{"formula": "AlN (0001) surface, 2×2, Al adatoms, otherwise adsorbate-free", "case": "reaction N2H4(g) → N2H3* + H* (dissociative adsorption; N2H3 goes to the Al rest atom and H to the Al adatom) at an adatom and the nearest rest atom (bare Al and bare Al), 1.00 nm² cell", "xc": "HSE06-D3(BJ)//r2SCAN+rVV10", "remark": "r2SCAN+rVV10 missed its lab check on barriers", "forward reaction barrier from the adsorbed state [eV]": 0.85, "E_TS relative to separated reactants [eV]": -1.32, "activation energy of the reverse reaction [eV]": 1.22}
{"formula": "α-cristobalite SiO2(101) with 4.9 single silanols per nm²", "case": "reaction O-Si(SiCl3)Cl2* + NH3 → O-Si(SiCl3)Cl(NH2)* + HCl (co-reactant's ligand exchange; following O-H* + Si2Cl6 → O-Si(SiCl3)Cl2* + HCl; the grafted Si is bonded to one O of the surface; SiCl3 = trichlorosilyl), 1.63 nm² cell", "xc": "r2SCAN+rVV10", "remark": "this method missed its lab check on barriers; the saddle covers only part of the step", "forward reaction barrier from the adsorbed state [eV]": 0.66, "E_TS relative to separated reactants [eV]": -0.26, "reverse activation energy from an intermediate [eV]": 0.56, "maximum uphill energy along the full pathway through desorption, from any state to any later one [eV]": 1.07}
{"formula": "Si(111) with one H on each top Si atom", "case": "etch step (*Si)SiHF2 + HF(g) → *SiH + SiHF3(g) (HF breaking the last Si-Si back bond), 1.15 nm² cell", "xc": "r2SCAN+rVV10", "remark": "this method missed its lab check on barriers", "intrinsic barrier from the adsorbed state [eV]": 1.33, "transition state energy with respect to the separated reactants [eV]": 1.05, "reverse barrier from the adsorbed products [eV]": 2.65}
{"formula": "clean Ge(001) 2×1", "case": "reaction Sb (adatom) + Ge (top layer) → Sb (top layer) + Ge (adatom) (an adatom's exchange into the top layer), 2.56 nm² cell", "xc": "HSE06-D3(BJ)//r2SCAN+rVV10", "remark": "not checked against measurements", "reaction barrier [eV]": 0.71, "activation energy of the reverse reaction [eV]": 0.98}
{"formula": "bare a-InGaZnO4", "case": "etch step *ZnBr + HBr(g) → *ZnBr-Br + H (on 1 O) (HBr splitting its H-Br bond; once the site has reacted with 1 HBr), at a site with one Zn that starts bonded to O at 1.95, O at 2.03, O at 2.04 and Br at 2.41 Å, 1.16 nm² cell", "xc": "rev-vdW-DF2//r2SCAN+rVV10", "remark": "not checked against measurements; a barrierless path may exist; one patch of a glass that a learned potential made", "ΔE‡ relative to the adsorbed reactants [eV]": 0.05, "TS energy relative to isolated reactants [eV]": -0.24, "reverse barrier height [eV]": 0.55, "overall activation energy (maximum energy increase from any state to any subsequent state) [eV]": 0.05}
{"formula": "a-Si3N4 with an areal density of 4.3 per nm² for NH2 and 4.3 per nm² for NH", "case": "reaction HCOOH → O2CH* + H* (by O-H scission, opening one of the surface's Si-N bonds), 1.16 nm² cell", "xc": "rev-vdW-DF2//r2SCAN+rVV10", "remark": "r2SCAN+rVV10 missed its lab check on barriers; its edge-sharing tetrahedra may be unusually reactive; one patch of a glass that a learned potential made; the saddle may be that of another motion; the slab has a lower form", "transition-state energy relative to the adsorbed state [eV]": 0.36, "E_TS relative to the separated reactants [eV]": -0.58, "highest barrier measured from an on-path minimum [eV]": 0.43}
{"formula": "H-covered 4H-SiC(000-1) with bilayer steps, apart from the reacting sites", "case": "reaction SiH3CH3(g) → SiH2CH3* + H* (dissociative adsorption) at two neighbouring atoms of a step's edge (bare Si and bare Si), 2.62 nm² cell", "xc": "HSE06-D3(BJ)//r2SCAN+rVV10", "remark": "r2SCAN+rVV10 missed its lab check on barriers; a barrierless path may exist; a spin crossing wasn't calculated; its electronic state is in doubt", "forward reaction barrier from the adsorbed state [eV]": 0.03, "activation energy of the reverse reaction [eV]": 2.92, "overall activation energy, largest rise from any state to a later one [eV]": 0.03}
{"formula": "fluorinated wurtzite ZnO(10-10), with 11.9 F per nm²", "case": "ligand transfer F* + BBr3 → Br* + BFBr2, which hands Br to a top Zn atom (originally bonded to 4 F and 1 O), 1.34 nm² cell", "xc": "rev-vdW-DF2//r2SCAN+rVV10", "remark": "r2SCAN+rVV10 missed its lab check on barriers; a barrierless path may exist; a higher saddle may lie on the way; much of the barrier may be the way back from a partly reacted state; the barrier may be largely the molecule's release from another site; the surface is metastable, as it has a lower form", "intrinsic barrier from the adsorbed state [eV]": 0.49, "transition state energy with respect to the separated reactants [eV]": -0.26, "reverse barrier from the adsorbed products [eV]": 1.86, "effective activation energy E_a,eff (largest uphill climb from any state to a later one, desorption included) [eV]": 0.79}
{"formula": "mixed OH- and H-terminated Ge(100)-(2×1), one of each on every dimer, OH all on one side of the dimer row", "case": "reaction O-H* + BCl3 → O-BCl2* + HCl (first ligand exchange), 1.28 nm² cell", "xc": "ωB97M-V//r2SCAN+rVV10", "remark": "r2SCAN+rVV10 missed its lab check on barriers", "forward reaction barrier from the adsorbed state [eV]": 0.96, "E_TS relative to separated reactants [eV]": -0.61, "reverse barrier from the adsorbed products [eV]": 0.55}
{"formula": "HfF4(100) + 1 HfF4 unit", "case": "ligand transfer F* + AlCl(CH3)2 → Cl* + AlF(CH3)2, which hands Cl to the added Hf atom (originally bonded to 6 F), 1.52 nm² cell", "xc": "r2SCAN+rVV10", "remark": "this method missed its lab check on barriers; a barrierless path may exist; a higher saddle may lie on the way; a lower path may exist", "intrinsic barrier from the adsorbed state [eV]": 0.36, "transition state energy with respect to the separated reactants [eV]": -1.36, "reverse barrier from the adsorbed products [eV]": 0.58, "effective activation energy E_a,eff (largest uphill climb from any state to a later one, desorption included) [eV]": 1.98}
{"formula": "amorphous Al2O3 with 7.2 OH per nm²", "case": "reaction O-H* + BuCHCH2 → O-(BuCHCH2·H)* (BuCHCH2 = 1-hexene), 1.11 nm² cell", "xc": "rev-vdW-DF2//r2SCAN+rVV10", "remark": "r2SCAN+rVV10 missed its lab check on barriers; one patch of a glass that a learned potential made; the slab has a lower form", "transition-state energy relative to the adsorbed state [eV]": 1.45, "E_TS relative to the separated reactants [eV]": 0.76}
{"formula": "H-covered Si(001)-2×1, with its top layer of Ge", "case": "reaction H* + H* → H2(g) (recombinative desorption; both atoms leave one Ge atom) with both atoms from the first of two neighbouring top atoms that aren't dimerised (GeH-H and GeH-H), 2.36 nm² cell", "xc": "ωB97M-V//r2SCAN+rVV10", "remark": "r2SCAN+rVV10 missed its lab check on barriers", "reaction barrier [eV]": 1.80, "reverse barrier from the adsorbed products [eV]": 0.52}
{"formula": "pristine Cu(111)", "case": "reaction [C2H4S]H* + RuO4 → [C2H4S]ORuO2(OH)* at a full inhibitor layer of ethanethiol (bound by EtSH → C2H5S* + ½ H2; 6.1 per nm²), 1.48 nm² cell", "xc": "rev-vdW-DF2//r2SCAN+rVV10", "remark": "not checked against measurements; the adsorbed precursor is ionized, so this holds only at about one per cell", "transition-state energy relative to the adsorbed state [eV]": 1.16}
{"formula": "pristine Mo(110)", "case": "reaction CH3S* → CH3* + S* at a full inhibitor layer of methanethiol (bound by MeSH → CH3S* + ½ H2; 7.8 per nm²), 1.54 nm² cell", "xc": "r2SCAN+rVV10", "remark": "this method missed its lab check on layers' densities and losses", "activation energy barrier [eV]": 0.72}
{"formula": "monoclinic HfO2(001) ALD starting surface with 7.6 bridging hydroxyls (OH) per nm²", "case": "reaction O-H* + HfCl4 → O-HfCl3* + HCl (first ligand exchange), 1.06 nm² cell", "xc": "ωB97M-V//r2SCAN+rVV10", "remark": "r2SCAN+rVV10 missed its lab check on barriers; a higher saddle may lie on the way; a lower path may exist; the saddle covers only a later part of the step", "forward reaction barrier from the adsorbed state [eV]": 1.58, "E_TS relative to separated reactants [eV]": -1.50, "reverse barrier from the adsorbed products [eV]": 0.69}
{"formula": "β-ZrF4(100) plus one ZrF4 formula unit", "case": "ligand transfer F* + HCl → Cl* + HF, which hands Cl to the added Zr atom (originally bonded to 6 F), 1.54 nm² cell", "xc": "HSE06-D3(BJ)//r2SCAN+rVV10", "remark": "r2SCAN+rVV10 missed its lab check on barriers; the saddle may be that of another motion", "intrinsic barrier from the adsorbed state [eV]": 0.14, "transition state energy with respect to the separated reactants [eV]": -0.40, "reverse barrier from the adsorbed products [eV]": 0.29, "effective activation energy E_a,eff (largest uphill climb from any state to a later one, desorption included) [eV]": 1.00}
{"formula": "pristine Co(0001) surface", "case": "reaction H2 → H* + H* (dissociative adsorption), 0.84 nm² cell", "xc": "r2SCAN+rVV10", "remark": "this method missed its lab check on barriers", "forward reaction barrier from the adsorbed state [eV]": 0.06, "E_TS relative to separated reactants [eV]": -0.27, "activation energy of the reverse reaction [eV]": 1.01}
{"formula": "Cu2O(100) with 5.6 bridging OH per 100 Å² (model for the native oxide on copper)", "case": "reaction O-H* + RuCpEt(CO)2 → O-RuEt(CO)2* + CpH (RuCpEt(CO)2 = dicarbonyl(cyclopentadienyl)(ethyl)ruthenium), 1.43 nm² cell", "xc": "optB88-vdW//r2SCAN+rVV10", "remark": "r2SCAN+rVV10 missed its lab check on barriers; a higher saddle may lie on the way", "transition-state energy relative to the adsorbed state [eV]": 1.41, "E_TS relative to the separated reactants [eV]": 0.55}